Calculated properties

With r²SCAN+U, we obtain for ZnNiFeF6 in P42nm a constant-volume specific heat capacity at 298 K of 0.653 J/g·K.
With r2SCAN, we obtain for MoTe2O7 in P2_1/c, monoclinic (for T = 300 K) a 50% thermal conductivity accumulation frequency at 100 nm grain size of 46 cm⁻¹ and a 90% thermal conductivity accumulation frequency at 100 nm grain size of 298 cm⁻¹.